Calculated properties

crystal, system, theory, remark, result
amorphous HfO2 with 6.7 OH per nm², "reaction O-H* + MoO2Cl2 → O-MoO2Cl* + HCl at a full inhibitor layer of bis(dimethylamino)dimethylsilane (bound by SiMe2(NMe2)2 + H* → SiC4H12N* + C2H7N; 1.7 per nm²), 1.19 nm² cell, gas at 10 Pa", transition-state theory on optB88-vdW//r2SCAN+rVV10, "not checked against measurements; a structure isn't fully relaxed; from a constrained structure, not a true saddle; one patch of a glass that a learned potential made; with estimated vibrations", "log10 of the net rate per site in s⁻¹, ignoring competing reactions (250 °C) 4.2; log10 of the net rate per site in s⁻¹, ignoring competing reactions (400 °C) 4.1; log10 of the net rate per site in s⁻¹, ignoring competing reactions (550 °C) 4.0"
pristine Cu(111), "reaction Ta(NtBu)(NMe2)3 → C10H26N4Ta* + H* (by C-H scission; Ta(NtBu)(NMe2)3 = (tert-butylimido)tris(dimethylamido)tantalum), cell footprint 1.48 nm², gas pressure set to 10 Pa", transition-state theory on optB88-vdW//r2SCAN+rVV10, r2SCAN+rVV10 missed its lab check on sticking probabilities; assumes that the H is carried off, "log10 of the net rate per site in s⁻¹, ignoring competing reactions (150 °C) 3.3; log10 of the net rate per site in s⁻¹, ignoring competing reactions (250 °C) 1.9; log10 of the net rate per site in s⁻¹, ignoring competing reactions (350 °C) 0.8; log10 of the net rate per site in s⁻¹, ignoring competing reactions (450 °C) 0.1"
pristine Ru(0001), "reaction CoCp2 → Co(C5H5)* + C5H5* (CoCp2 = bis(cyclopentadienyl)cobalt) at a full inhibitor layer of bis(dimethylamino)dimethylsilane (bound by SiMe2(NMe2)2 → SiC6H17N2* + ½ H2; 1.9 per nm²), cell footprint 1.57 nm², gas pressure set to 10 Pa", transition-state theory on r2SCAN+rVV10, "not checked against measurements; from a constrained structure, not a true saddle; the inhibitors move aside, over an unknown barrier; the product can fall back, so it assumes a further step that takes 1 s; with estimated vibrations", "log10 of the net rate per site in s⁻¹, ignoring competing reactions (150 °C) -12.3; log10 of the net rate per site in s⁻¹, ignoring competing reactions (250 °C) -12.8; log10 of the net rate per site in s⁻¹, ignoring competing reactions (350 °C) -13.1"
pristine Mo(110), "reaction [O]* + MoF6 → F* + [O]MoF5* at a full inhibitor layer of acetic acid (bound by AcOH → C2H3O* + O* + ½ H2; 3.9 per nm²), cell footprint 1.54 nm², gas pressure set to 10 Pa", transition-state theory on r2SCAN+rVV10, "not checked against measurements; other bonds change too; the adsorbed precursor is ionized, so this holds only at about one per cell; the product can fall back, so it assumes a further step that takes 1 s; what leaves is a radical; with estimated vibrations", "log10 of the net rate per site in s⁻¹, ignoring competing reactions (250 °C) 4.2; log10 of the net rate per site in s⁻¹, ignoring competing reactions (400 °C) 3.6; log10 of the net rate per site in s⁻¹, ignoring competing reactions (550 °C) 0.8"
a-Si₃N₄ with an areal density of 4.3 per nm² for NH₂ and 4.3 per nm² for NH, "reaction [C5H7O2]* + Ru(C6H6)(chd) → [C5H7O2]Ru(C6H6)* + chd (Ru(C6H6)(chd) = (benzene)(1,3-cyclohexadiene)ruthenium) at a full inhibitor layer of acetylacetone (enol) (bound by Hacac + NH2* → C5H7O2* + NH3; 3.4 per nm²), cell footprint 1.16 nm², gas pressure set to 10 Pa", transition-state theory on HSE06-D3(BJ)//r2SCAN+rVV10, "not checked against measurements; from a constrained structure, not a true saddle; its edge-sharing tetrahedra may be unusually reactive; one patch of a glass that a learned potential made; the products lie above the transition state; the slab has a lower form; with estimated vibrations", "log10 of the net rate per site in s⁻¹, ignoring competing reactions (150 °C) -30.6; log10 of the net rate per site in s⁻¹, ignoring competing reactions (250 °C) -24.3; log10 of the net rate per site in s⁻¹, ignoring competing reactions (350 °C) -20.3"
pristine W(110), "reaction C5H15N2Si* → CH3* + C4H12N2Si* at a full inhibitor layer of tris(dimethylamino)(methyl)silane (bound by SiMe(NMe2)3 → SiC5H15N2* + C2H6N*; 1.3 per nm²), 1.48 nm² supercell", transition-state theory on optB88-vdW//r2SCAN+rVV10, "r2SCAN+rVV10 missed its lab check on layers' densities and losses; a higher saddle may lie on the way; faster ways of decomposing weren't searched; the product can fall back, so it assumes a further step that takes 1 s; the products may lie far above their lowest places; with estimated vibrations", "log10 of the net rate per site in s⁻¹, ignoring competing reactions (150 °C) -12.3; log10 of the net rate per site in s⁻¹, ignoring competing reactions (250 °C) -10.0; log10 of the net rate per site in s⁻¹, ignoring competing reactions (350 °C) -8.5; log10 of the net rate per site in s⁻¹, ignoring competing reactions (450 °C) -7.4"
pristine Pt(111), "reaction Hf(NMe2)4 → C8H23HfN4* + H* (by C-H scission; Hf(NMe2)4 = tetrakis(dimethylamido)hafnium) at a full inhibitor layer of butylphosphonic acid (bound by BuPO3H2 → PC4H10O3* + ½ H2; 4.8 per nm²), less one molecule per cell,, cell footprint 1.67 nm², gas pressure set to 10 Pa", transition-state theory on r2SCAN+rVV10, not checked against measurements; other bonds change too; the reference layer relaxed to a lower form; with estimated vibrations, "log10 of the net rate per site in s⁻¹, ignoring competing reactions (150 °C) -11.5; log10 of the net rate per site in s⁻¹, ignoring competing reactions (250 °C) -10.4; log10 of the net rate per site in s⁻¹, ignoring competing reactions (350 °C) -9.7"
clean TiN(100), "reaction MoO2(acac)2 → C10H13MoO6* + H* (by C-H scission, on the surface's metal atoms; MoO2(acac)2 = bis(acetylacetonato)dioxomolybdenum) at a full inhibitor layer of butanethiol (bound by BuSH → C4H9S* + ½ H2; 5.6 per nm²), cell footprint 1.78 nm², gas pressure set to 10 Pa", transition-state theory on rev-vdW-DF2//r2SCAN+rVV10, "not checked against measurements; from a constrained structure, not a true saddle; its electronic state is in doubt; the final products' energy is unknown; the reference layer relaxed to a lower form; with estimated vibrations", "log10 of the net rate per site in s⁻¹, ignoring competing reactions (150 °C) -49.6; log10 of the net rate per site in s⁻¹, ignoring competing reactions (250 °C) -41.2; log10 of the net rate per site in s⁻¹, ignoring competing reactions (350 °C) -35.5"
Ge(100)-(2×1):H with one H per dimer atom, "reaction Ru(tmm)(CO)3 → Ru(tmm)(CO)2* + CO (Ru(tmm)(CO)3 = tricarbonyl(trimethylenemethane)ruthenium), cell footprint 1.28 nm², gas pressure set to 10 Pa", transition-state theory on ωB97M-V//r2SCAN+rVV10, r2SCAN+rVV10 missed its lab check on sticking probabilities; with estimated vibrations, "log10 of the net rate per site in s⁻¹, ignoring competing reactions (150 °C) -12.4; log10 of the net rate per site in s⁻¹, ignoring competing reactions (250 °C) -9.9; log10 of the net rate per site in s⁻¹, ignoring competing reactions (350 °C) -8.2; log10 of the net rate per site in s⁻¹, ignoring competing reactions (450 °C) -6.9"
NH₂-covered SiO₂(101) in the α-cristobalite phase with an areal density of 4.9 NH₂/nm², "reaction Ru(tmm)(CO)3 → Ru(tmm)(CO)2* + CO (Ru(tmm)(CO)3 = tricarbonyl(trimethylenemethane)ruthenium), cell footprint 1.63 nm², gas pressure set to 10 Pa", transition-state theory on ωB97M-V//r2SCAN+rVV10, "r2SCAN+rVV10 missed its lab check on sticking probabilities; a lower path may exist; the slab has a lower form; the surface is metastable, as it has a lower form", "log10 of the net rate per site in s⁻¹, ignoring competing reactions (150 °C) -11.8; log10 of the net rate per site in s⁻¹, ignoring competing reactions (250 °C) -9.6; log10 of the net rate per site in s⁻¹, ignoring competing reactions (350 °C) -8.0; log10 of the net rate per site in s⁻¹, ignoring competing reactions (450 °C) -6.9"
silicon (100)-(2×1) surface in which every dimer carries one NH₂ group and one hydrogen atom (NH₂ always on the same side of the row), "reaction Si-H* + Ru(tmm)(CO)3 → Si-Ru(CO)3(tmm·H)* (Ru(tmm)(CO)3 = tricarbonyl(trimethylenemethane)ruthenium) at a full inhibitor layer of butanethiol (bound by BuSH + NH2* → C4H9S* + NH3; 3.4 per nm²), less one molecule per cell,, cell footprint 1.18 nm², gas pressure set to 10 Pa", transition-state theory on r2SCAN+rVV10, "not checked against measurements; its electronic state is in doubt; the product can fall back, so it assumes a further step that takes 1 s; with estimated vibrations", "log10 of the net rate per site in s⁻¹, ignoring competing reactions (150 °C) -15.2; log10 of the net rate per site in s⁻¹, ignoring competing reactions (250 °C) -13.6; log10 of the net rate per site in s⁻¹, ignoring competing reactions (350 °C) -13.7"
fluorine-functionalized amorphous Al₂O₃ at a coverage of 7.2 F/nm², "reaction F* + HfCl4 → Cl* + HfFCl3 at a full inhibitor layer of aniline (bound by aniline → aniline*; 0.9 per nm²), cell footprint 1.11 nm², gas pressure set to 10 Pa", transition-state theory on r2SCAN+rVV10, not checked against measurements; in the adsorbed product the ligand only bridges to the surface; one patch of a glass that a learned potential made; the slab has a lower form; with estimated vibrations, "log10 of the net rate per site in s⁻¹, ignoring competing reactions (150 °C) 2.2; log10 of the net rate per site in s⁻¹, ignoring competing reactions (250 °C) 4.0; log10 of the net rate per site in s⁻¹, ignoring competing reactions (350 °C) 4.0"
"native oxide of tungsten, modeled as amorphous WO₃ with 4.1 OH per nm²", "reaction MoCl5 → MoCl4* + Cl* at a full inhibitor layer of acetic acid (bound by AcOH + OH* → C2H3O2* + H2O; 3.4 per nm²), cell footprint 1.46 nm², gas pressure set to 10 Pa", transition-state theory on optB88-vdW//r2SCAN+rVV10, "not checked against measurements; one patch of a glass that a learned potential made; the product can fall back, so it assumes a further step that takes 1 s; with estimated vibrations", "log10 of the net rate per site in s⁻¹, ignoring competing reactions (250 °C) 0.0; log10 of the net rate per site in s⁻¹, ignoring competing reactions (400 °C) -3.0; log10 of the net rate per site in s⁻¹, ignoring competing reactions (550 °C) -4.9"